We ran DFT-r2SCAN on tin at the germanium position (site 4 of 5) in Ge₅Si₉ [R3m] (1 out of 15) and found that its substitutional energy is 0.57 eV. When arsenic at the germanium position in GeSi₅ [C2/m] (1 out of 6) is calculated with PET-MAD-S 1.6 (machine-learned potential), the substitutional energy is 0.07 eV. When mercury at the aluminum position (next to 3 Al) in InAl₃La₂ [Pmm2] (1 out of 12) is calculated with DFT-PBE (remark: doubtful: it includes the strain energy of another functional's geometry), the substitutional energy is -0.28 eV. When Pb substituting for In in Al3InN4 [Pm-3m] (1 in 4) is calculated with LAK (remark: doubtful: it includes the strain energy of another functional's geometry), the substitutional energy is 5.61 eV. When tellurium at the sulfur position (next to 1 Cd and 3 Mg) in CdMgS₂ [P3m1] (1 out of 18) is calculated with DFT-r2SCAN, the substitutional energy is 1.21 eV. When gallium at the gold position in AuZr₂ [I4/mmm] (1 out of 9) is calculated with SevenNet-l3i5 (machine-learned potential), the substitutional energy is 0.07 eV. When tantalum at the tungsten position in WMoO₆ [P4mm] (1 out of 4) is calculated with DFT-r2SCAN (remark: doubtful: it includes the strain energy of another functional's geometry), the substitutional energy is -0.67 eV. When gold at the tin position in SnPb₂Se₃ [P3̄m1] (1 out of 4) is calculated with DFT (LDA) (remark: doubtful: it includes the strain energy of another functional's geometry), the substitutional energy is 1.87 eV. We ran DFT-r2SCAN on phosphorus at the sulfur position (4-fold site) in PbSbS₂Br [C2/m] (1 out of 12) and found that its substitutional energy is 1.79 eV. When tellurium at the arsenic position in AlGaAsSb [R3m] (1 out of 7) is calculated with DFT-PBE (remark: doubtful: it includes the strain energy of another functional's geometry), the substitutional energy is 0.79 eV. We ran DFT (LDA) on silicon at the phosphorus position in AlB₃P₂Sb₂ [Cmm2] (1 out of 8) (remark: doubtful: it includes the strain energy of another functional's geometry) and found that its substitutional energy is 0.71 eV. We ran DFT-PBE on Ga substituting for Zn (next to 1 Se and 3 Te) in CdZnSeTe [P1] (1 in 6) (remark: doubtful: it includes the strain energy of another functional's geometry) and found that its substitutional energy is 0.77 eV. When Pt substituting for Cu in MgCu2 [Fd-3m] (1 in 16) is calculated with PW91 (remark: doubtful: it includes the strain energy of another functional's geometry), the substitutional energy is -1.18 eV. We ran RPBE on bismuth at the tellurium position (site 1 of 4) in Sb₄SeSTe₄ [P1] (1 out of 12) (remark: doubtful: it includes the strain energy of another functional's geometry) and found that its substitutional energy is 0.57 eV. We ran PET-OMat-S (machine-learned potential) on molybdenum at the tantalum position in W₄TaY [F4̄3m] (1 out of 4) and found that its substitutional energy is 0.92 eV. We ran DFT-PBE on niobium at the titanium position in BaTiO₃ (barium titanate) [Amm2] (+0.5% (001) epitaxial strain, dopant fraction 1/6) (remark: doubtful) and found that its substitutional energy is 1.18 eV.